CeAu4Cd2 in I4/mmm, (110) surface, ending in half a plane of Au over CeAu2 by DFT-r2SCAN -> vacuum work function 4.08 eV
hexagonal La5NiPb3 (0001) surface in P63/mcm, terminated by LaNi (out of La2Ni), with La3Pb3 beneath by DFT-r2SCAN -> vacuum work function 2.80 eV
LaPd5 in P6/mmm, (10-11) surface, ending in Pd over Pd and Pd by DFT-r2SCAN -> vacuum work function 4.50 eV
Ca5Si3 in I4/mcm, (112) surface, ending in half a plane of Ca over Ca by DFT-r2SCAN -> vacuum work function 2.26 eV
orthorhombic Ag3Sn (010) surface, terminated by a half-occupied layer of AgSn, with 2 Ag beneath by DFT-r2SCAN -> vacuum work function 4.31 eV
hexagonal PrPdPb (10-10) surface in P-62m, Pr-terminated, with Pd beneath by DFT-r2SCAN -> vacuum work function 3.06 eV
LaNiO3 in Pnma, (010) surface, ending in half a plane of O over LaO by DFT-r2SCAN -> vacuum work function 5.05 eV
orthorhombic Fe5B2 (001) surface in Cmmm, Fe2B2-terminated, with 3 Fe beneath by DFT-r2SCAN -> vacuum work function 4.21 eV
hexagonal YHg2 (0001) surface in P6/mmm, Y-terminated, with 2 Hg beneath by DFT-r2SCAN -> vacuum work function 2.71 eV
rhombohedral Ni6ZnAl8 (11-26) surface in R-3, Ni6ZnAl8-terminated, with Ni6ZnAl8 beneath by DFT-r2SCAN -> vacuum work function 4.71 eV
tetragonal BaPdGe3 (101) surface in I4mm, terminated by a half-occupied layer of Ba, with Ge and Ge beneath by DFT-r2SCAN -> vacuum work function 2.53 eV
IrSb in P63/mmc, (0001) surface, ending in half a plane of Sb over Ir by DFT-r2SCAN -> vacuum work function 5.04 eV
skutterudite Co2Ge3S3 (11-20) surface, Ge2S2-terminated, with Co4Ge2S2 beneath by DFT-r2SCAN -> vacuum work function 4.89 eV
orthorhombic La2NiSb (100) surface in Pnma, Sb-terminated, with La and Ni beneath by r2SCAN+rVV10 -> vacuum work function 3.52 eV
orthorhombic Ho2NiSn6 (110) surface in Cmmm, Sn-terminated, with Ni beneath by DFT-r2SCAN -> vacuum work function 4.44 eV
cubic Fe5Si3 (100) surface in Im-3m, FeSi3-terminated, with 4 Fe beneath by DFT-r2SCAN -> vacuum work function 4.43 eV
Mg2NiIr5B2 in P4/mbm, (310) surface, ending in half a plane of Ir over Ir and Mg by DFT-r2SCAN -> vacuum work function 4.51 eV
orthorhombic ErPtAl (100) surface in Pnma, Er-terminated, with Al beneath by DFT-r2SCAN -> vacuum work function 2.88 eV
tetragonal BaCu8P4 (350) surface in I4/m, terminated by 2 Cu (out of BaCu4), with 2 P (out of Cu2P2), 2 Cu (out of Cu2P2), 2 Cu (out of BaCu4) and Cu2P2 beneath by DFT-r2SCAN -> vacuum work function 4.58 eV
Heusler Co2ZrSn (100) surface, terminated by 2 Co, with ZrSn beneath by DFT-r2SCAN -> vacuum work function 4.05 eV
orthorhombic TiIrP (001) surface in Pnma, Ti-terminated, with P beneath by DFT-r2SCAN -> vacuum work function 4.17 eV
SrOsO3 in Pnma, (010) surface, ending in half a plane of Os over O by DFT-r2SCAN -> vacuum work function 4.74 eV
orthorhombic TaPt2 (110) surface in Cmcm, Pt-terminated, with Ta beneath by DFT-r2SCAN -> vacuum work function 4.11 eV
SrCa3Al8 in R3m, (10-11) surface, ending in Al over Ca, 3 Al, Ca, Al and Ca by DFT-r2SCAN -> vacuum work function 3.55 eV